Computed values

Compound; Symmetry; Case; Theory; Calculated band gap [eV]
OsGa2; Fddd; -; HISS; 1.49
AlAg4Au; Cmmm; (100) surface, t_film = 7.8 Å; HSE03; 0.00